Within HSEsol, the (010) face of arsenopyrite-type FeAsTe (12.1 Å thick film) is found to have a calculated band gap of 1.30 eV. Pd$_{5}$AgAu$_{2}$ in #65 was studied in r²SCAN, where its volume equals 15.8 Å³/atom. MgTiZn in #129 was studied in BEEF-vdW, where its density of states within about 0.4 eV of the Fermi level equals 0.773 states/eV per atom. Within HSE06, ordered Zr$_{3}$Mo$_{1.5}$W$_{0.5}$ in #38 is found to have a calculated band gap of 0.00 eV. Within LDA, CuAg$_{3}$Au$_{4}$O$_{8}$ in #6 is found to have a density of states within about 0.4 eV of the Fermi level of 0.344 states/eV per atom. A neutral vacant oxygen site (next to 3 V) in SrV$_{2}$O$_{5}$ in #11 (supercell size: 32 atoms) was studied in r²SCAN, where its mean outward shift of the defect site's first shell of neighbours equals -0.022 Å and its largest shift of a host atom equals 0.098 Å. Within HSE06+D3(BJ), ordered W$_{0.4}$Mo$_{0.6}$S$_{0.8}$Se$_{1.2}$ in #8 (remark: doubtful) is found to have an electron effective mass of 0.66 m_e. Within MS1, a zirconium-for-titanium substitution in r-TiAl$_{2}$ (1 out of 8) (remark: doubtful: it includes the strain energy of another functional's geometry) is found to have a substitution energy of -0.15 eV. An isolated sheet of vanadium(III) chloride in #148 (2-layer slab) was studied in rev-vdW-DF2, where its cleavage energy equals 0.24 J/m2. Sc$_{3}$CoAg$_{2}$ in #65 was studied in HSE06, where its density of states within about 0.4 eV of the Fermi level equals 0.550 states/eV per atom. Within r²SCAN, MnPtGe in #187 is found to have a volume of 15.5 Å³/atom. Within HSE03, a zinc-for-aluminum substitution in NiCu$_{2}$Al in #123 (12.5% Zn-doped) is found to have a density of states within about 0.4 eV of the Fermi level of 0.336 states/eV per atom.